Computed values

With RPBE, we obtain for an isolated Ag adatom on Ru(0001) under 1.5% biaxial compressive strain (remark: not checked against measurements) a minimum activation energy for surface diffusion by hopping of 0.051 eV.
Calculations on one impact of a neutral 15 eV Ar atom on (2×1)-reconstructed silicon (100) surface with one hydrogen atom bonded to each dimer atom (θi = 0°, b = 1.92 Å from Si at −1.2 Å and 0.14 Å from Si at −2.5 Å relative to the top, T_slab = 0 K, at max force on the projectile) with r²SCAN+rVV10 on r²SCAN geometries (remark: not checked against measurements; one trajectory, not a mean) yield a P.E. w.r.t. the resting slab and a non-interacting projectile of 9.02 eV.
With r²SCAN on HSE06 geometries, we obtain for the boron–zinc complex (B_Ga–Zn_Ga) in wurtzite gallium nitride (charge 0, spin 1/2, about C1 symmetry, nucleus: Ga with 4 N at 1.92 to 1.94 Å, 1.93 Å from the atom with the most spin) a ⁶⁹Ga quadrupolar coupling constant CQ of 10.2 MHz and a local spin population from Voronoi analysis of -0.006 electrons.
With r²SCAN+rVV10, we obtain for a Cl atom (bonded to Mo) of intact adsorbed MoO2Cl2 on clean p(2×2)-reconstructed Si0.5Ge0.5(100) surface with asymmetric dimers (at a coverage of 0.82/nm²) (remark: one random arrangement of the alloy; at best metastable, as a reacted form is lower) a d(Cl–Mo) of 2.29 angstrom and a vertical distance above the highest heavy atom of the adsorbate-free surface of 3.6 angstrom.
Calculations on F on O's site in amorphous In-Ga-Zn oxide (In:Ga:Zn = 1:1:2) (at an O site originally bonded to Zn at 1.93 Å, Zn at 2.01 Å, In at 2.08 Å, Zn at 2.11 Å, Fermi level at the conduction band minimum, against ½F2 and ½O2) with HSE06 (relaxed in HSE06) (remark: a learned potential made the glass; not checked against measurements; one site in one model; includes a lasting rearrangement of the glass) yield a defect formation energy, q = +1 of -0.95 eV.
With r²SCAN ΔSCF on r²SCAN+rVV10 geometries, we obtain for an O atom (in ClMoO2; bonded to Mo; accepting 2 H bonds from N; one of 2 alike) of the adsorbed product of the step N-H* + MoO2Cl2 → N-MoO2Cl* + HCl on θ-TaN(0001), with a full layer of NH in the places of the next N (at a coverage of 1.12/nm²) (remark: not checked against measurements; an idealized termination; the program warned about the relaxation's electronic state; the slab is probably too thin, so it may be 0.4 eV off; the product may have lower forms) a ΔBE(O 1s) vs. O bonded to Mo in MoO2Cl2(g) (adsorbate-free surface work function Φ added) of -5.61 eV, an O 1s BE shift, initial-state part (adsorbate-free surface WF added, reference: O bonded to Mo in gas-phase MoO2Cl2) of -3.03 eV and an O 1s BE shift due to final-state effects, referenced to O bound to Mo in MoO2Cl2 vapor (WF of the adsorbate-free surface added to the BE) of -2.58 eV.
With r²SCAN ΔSCF on r²SCAN+rVV10 geometries, we obtain for a Cl atom (bonded to Ge of the surface) of the adsorbed product of the step AlCl3 → AlCl2* + Cl* on clean (100) surface of germanium with p(2×2) ordering of buckled dimers (at a coverage of 0.78/nm²) (remark: its lab check passed, but had no case like this; the product may have lower forms) a Cl 2p3/2 BE (vs. E_vac of the adsorbate-free surface, one-point calibration to experiment) of 203.04 eV.
With transition-state theory on rev-vdW-DF2//r²SCAN+rVV10, we obtain for the reaction O-H* + SiMe2Cl2 → O-SiMe2Cl* + HCl (first ligand exchange) on α-cristobalite SiO2(101) with 4.9 single silanols per nm² (1.63 nm² cell) (remark: r2SCAN+rVV10 missed its lab check on barriers) a decadic logarithm of the unimolecular rate constant (s⁻¹) for reaction of the adsorbed complex at 300 °C of 4.6 and a decadic logarithm of the unimolecular rate constant (s⁻¹) for reaction of the adsorbed complex at 400 °C of 5.7.
With PW6B95-D3(BJ)//ωB97X-D3(BJ), we obtain for an intermediate in the gas-phase formation of WBr4Cl and AlBrCl2 from WBr5 and AlCl3 via ligand exchange (doublet, with both the old and the new bonds) (remark: not checked against measurements; strong spin-orbit coupling is left out) a 298 K enthalpy referenced to the isolated reactants of -109.7 kJ mol⁻¹.
Calculations on the reaction Ge-Se + HCl → Ge-Cl + H-Se of one molecule with one Ge-Se bond in amorphous GeSe2 (at one 2.44 Å bond picked for a low transition state, with the attacked Ge bonded to 2 Se, and the leaving Se to 2 Ge at an angle of 94° to the bond) with transition-state theory on r²SCAN+rVV10 (remark: not checked against measurements; a learned potential made the glass; the attacked bond doesn't fully break; no tunnelling or back reaction) yield a log10(A/s⁻¹) at 25 °C (ZPE term included in A) of 13.6, a log10 of the rate constant in s⁻¹ from the pre-reaction complex at 400 °C of 9.2, a base-10 logarithm of the per-bond reaction rate in s⁻¹ under equilibrium with the gas phase (p = 1 bar, T = 400 °C) of 3.1, a log10(A/s⁻¹) at 400 °C (ZPE term included in A) of 13.0, a log10 of the rate constant in s⁻¹ from the pre-reaction complex at 900 °C of 10.7 and a base-10 logarithm of the per-bond reaction rate in s⁻¹ under equilibrium with the gas phase (p = 1 bar, T = 900 °C) of 4.3.
Calculations on the P-4m2 phase of InAlP2 with magnesium substituted for 3.12% of its indium atoms (3.4×10²⁰ dopants per cm³) (ordered alloy, neutral dopants in a periodic supercell, undoped r2SCAN lattice parameters, without SOC) with r²SCAN (remark: the same calculation in HSE06 missed its lab check) yield a rigid-band optical effective mass of the undoped host along the c axis at the same hole density of 0.715 m_e and a m_opt,⊥c of the pristine host under rigid-band hole doping to the same carrier concentration of 0.541 m_e.
With HSE06 ΔSCF on r²SCAN+rVV10 geometries, we obtain for a surface Zn atom (bonded to 2 S, and to 2 Cl of the adsorbate; 0.3 Å below the adsorbate-free surface's top heavy atom) beside reacted SiCl4 (split into Cl3Si (on S and Zn) and Cl (on Zn)) on bare zinc-blende ZnS(110) (at a coverage of 0.82/nm²) (remark: its lab check passed, but had no case like this; other products may be lower) a XPS chemical shift of Zn 2p3/2 from the substrate component of 0.50 eV.